Simulation summary

formula, space group, case, functional, remark, result
ZrTiSe2Te2, P3m1, "S substituting for Te (next to 3 Ti), 1 in 8", r2SCAN+D3(BJ), -, DOS within ~0.4 eV of EF 0.348 states/eV per atom
SnNiRhLaAs(101), P4/nmm, slab thickness = 11.9 Å, hybrid DFT (HSE06), doubtful: it includes the strain energy of another functional's geometry, surface energy γ 1.10 J/m^2
ordered MoS0.25Se0.5Te1.25, P3m1, "neutral Se-site vacancy (site 2 of 2), simulation box of 36 atoms", r2SCAN+rVV10, -, calculated HOMO-LUMO gap 0.000 eV
Al6InYN8, Pm, "neutral N-site vacancy (site 2 of 8), simulation box of 32 atoms", DFT (PBEsol), doubtful, M_tot per cell 0.480 μ_B; largest on-site spin moment 0.035 μ_B
ZnTi2N MAX phase, -, "C dopant on a N site, substitution level 1/8", SOGGA, doubtful: it includes the strain energy of another functional's geometry, substitution energy 2.16 eV
HfGaAlMgO6, R3, -, r2SCAN0, -, calculated band gap 7.72 eV
Ga2PtBa, R-3m, -, MS-PBEl, -, DOS within ~0.4 eV of EF 0.665 states/eV per atom
GaCr2C MAX phase, P63/mmc, "Co dopant on a Ga site, substitution level 1/8", DFT (r2SCAN), doubtful, DOS within ~0.4 eV of EF 0.639 states/eV per atom; spin polarization near the Fermi level 13.21 %; M_tot per cell 10.4 μ_B; largest on-site spin moment 2.074 μ_B
UBa2Na2O2S4, P-1, "Cd dopant on a Na site, 16.7% Cd doping", r2SCANh, doubtful, calculated maximum gap around the Fermi energy 1.073 eV
UCaBa2O6, P21/c, "neutral U-site vacancy, simulation box of 40 atoms", HLE16, -, M_tot per cell 5.995 μ_B; largest on-site spin moment 0.979 μ_B
W5NbTa2(100), I4/mmm, slab thickness = 6.8 Å, DFT (PBEsol), -, E_vac − EF 4.82 eV
SrRh6As4, P-6m2, "Si substituting for As (9-fold site), 1 in 12", DFT (r2SCAN), -, lattice parameter along the a axis 7.230 Å; c lattice constant 3.820 Å; average distance from the impurity site to the 9 nearest atoms 2.486 Å; relative change in volume per atom -0.731 %